{"compound": "uncovered Mo(110) vs. NH2/NH-terminated amorphous Si3N4 (4.3 and 4.3 per nm² respectively)", "system": "initial uptake of Mo(CO)6 after the inhibitor aniline (100 Pa; a layer with a one-molecule gap in each cell wherever it stays), precursor gas at 10 Pa", "method": "transition-state theory on optB88-vdW//r2SCAN+rVV10 (no better than guessing on published processes)", "remark": "r2SCAN+rVV10 missed its lab check on sticking probabilities; first steps on ideal surfaces, not a film's selectivity; one patch of a glass that a learned potential made; the slab has a lower form; this approach missed its lab check on selectivity; uptake on Mo(110) may be too high", "lg of the substrate-to-substrate uptake rate ratio, Mo(110) divided by Si3N4, T = 150 °C": 10.4, "lg of the substrate-to-substrate uptake rate ratio, Mo(110) divided by Si3N4, T = 250 °C": 9.2, "lg of the substrate-to-substrate uptake rate ratio, Mo(110) divided by Si3N4, T = 350 °C": 8.4}